Q: What does r2SCAN+D3(BJ) give for Cu on the Au site (Cu_Au) in purple plague (AuAl2) (1 in 16) (remark: doubtful)?
A: The density of states within about 0.4 eV of the Fermi energy is 0.319 states/eV per atom.